Computed values

Experiment gives Au (Fm-3m) a bulk modulus of 169 GPa (polycrystal, hard-drawn). DFT-PBEsol predicts that fcc gold has a bulk elastic modulus of 177 GPa.

Experiment gives MgCl2 (R-3m) a density of 2.3 g/cm³ (298 K). DFT-PBEsol gives MgCl2 (P63/mmc) a cell parameter a of 4.318 Å, a c-axis length of 9.506 Å, a D_calc of 2.060 g/cm3 and an average distance from each atom to its closest neighbor of 2.415 Å.

r2SCAN+D3(BJ)-ATM predicts that orthorhombic ordered Sn₀.₂₅Si₀.₇₅O₂ (Immm, no. 71) (biaxially strained by -3% in the (010) plane) has a cell volume per atom of 8.4 Å³/atom.

r2SCAN+rVV10 gives orthorhombic SnHf₂GeO₈ (Immm, no. 71) (biaxially strained by -0.8% in the (001) plane) an orientationally averaged effective hole mass (harmonic average) of 1.625 m0, a strain energy of 3.341 meV atom⁻¹ and an average in-plane normal stress (+ tensile, − compressive) of -5.428 GPa.

DFT-r2SCAN predicts that cubic perovskite sodium magnesium trifluoride (remark: doubtful: it includes the strain energy of another functional's geometry) has an E − E(Pnma) of 46.33 meV atom⁻¹.

In experiments on Ni3Sb (δ, Pmmn), the formation enthalpy is -0.195 eV/atom. SevenNet-l3i5 (machine-learned potential) predicts that Ni3Sb (P63/mmc) has a formation energy of -0.17 eV atom⁻¹.

SevenNet-0 (machine-learned potential) predicts that tetragonal Co₆FeMn (P4/mmm, no. 123) (biaxially strained by +1.6% in the (110) plane) has a strain energy of 4.767 meV atom⁻¹ and an average in-plane normal stress (+ tensile, − compressive) of 4.358 GPa.

EAM (force field) predicts that cubic WTi (Pm3̄m, no. 221) ([111] axis strained uniaxially by +1.2%) has a lowest Γ-point phonon frequency excluding acoustic modes (imaginary reported as negative) of 238.7 1/cm.

r2SCAN+D3(BJ) gives monoclinic Sn₃HfS₈ (C2/m, no. 12) an orientationally averaged effective hole mass (harmonic average) of 0.760 m0.

DFT-PBE predicts that tetragonal Co₇Cu (P4/mmm, no. 123) (biaxially strained by -1% in the (001) plane) has a cell parameter a of 2.467 Å, a c-axis length of 14.36 Å, a D_calc of 9.044 g/cm3, an average distance from each atom to its closest neighbor of 2.465 Å, a minimum distance from Co to its nearest neighbors of 2.464 Å and a longest center-to-vertex distance in the Co coordination polyhedron of 2.572 Å.

optB88-vdW predicts that WTiO4 (Cmmm) has a calculated band-gap energy of 0.00 eV.

PW91 predicts that Pb2RuSnO6 (P4/mmm) (remark: doubtful: it includes the strain energy of another functional's geometry) has a formation energy of -1.11 eV atom⁻¹.

DFT-PBE gives tetragonal FeHf₄Sb₂ (I4/mcm, no. 140) a cell volume per atom of 21.9 Å³/atom.

DFT (LDA) gives trigonal WSeTe (P3̄m1, no. 164) (biaxially strained by +2% in the (0001) plane) a strain energy of 11.43 meV atom⁻¹ and an average in-plane normal stress (+ tensile, − compressive) of 4.076 GPa.

DFT-PBEsol gives TiHfCN (Cm) (+1.5% uniaxial strain along [010]) a calculated band-gap energy of 0.00 eV.

DFT (LDA) predicts that Ge3Si (P3m1) (+0.75% biaxial strain in the (0001) plane) has a strain energy of 1.469 meV atom⁻¹ and an average in-plane normal stress (+ tensile, − compressive) of 1.464 GPa.

HSE06@PBE gives orthorhombic ZnMgSiO₄ (I2₁2₁2₁, no. 24) a calculated minimum direct energy gap of 5.405 eV.

PBEsol+U predicts that K2NiF4 (I4/mmm) has a net magnetization of 0.00 Bohr magnetons per atom.

PET-OMat-S (machine-learned potential) gives trigonal Ga₂AlN₃ (P3m1, no. 156) a lowest Γ-point phonon frequency excluding acoustic modes (imaginary reported as negative) of 124.4 1/cm.

SevenNet-0 (machine-learned potential) gives hexagonal rubidium cadmium tribromide (RbCdBr₃) (P6₃mc, no. 186) an E − E(Pm3̄m) of -25.87 meV atom⁻¹.

DFT-PBE predicts that In3Ga2AlP6 (P3m1) has an orientationally averaged effective hole mass (harmonic average) of 0.210 m0.

DFT-PBEsol gives α-sodium manganese(III) oxide (C2/m, no. 12) a net magnetization of 0.00 Bohr magnetons per atom.

DFT-r2SCAN predicts that tetragonal MoZrK₂O₆ (P4/mmm, no. 123) (at a pressure of 4 GPa) has a calculated band-gap energy of 0.00 eV.

PBE+U gives tetragonal Hf₂BiNaO₆ (P4/mmm, no. 123) a calculated minimum direct energy gap of 2.636 eV.